Sr2In3 (C2/m), Hg substituting for In (9-fold site), 1 in 18; DFT (PBEsol); substitution energy: -0.2 eV
Cd2Yb (P63/mmc), neutral Cd vacancy (V(Cd)) (12-fold site), Yb-rich case, periodic cell with 36 atoms; SevenNet-0 (machine-learned potential); formation energy: 0.3 eV